According to DFT (LDA), ZnCdS2 (P-4m2, no. 115) has a calculated E_g of 1.26 eV.

According to DFT (LDA), ZrSi2O6 (C222) (on the lattice of GeSi2O6) has a calculated E_g of 4.15 eV.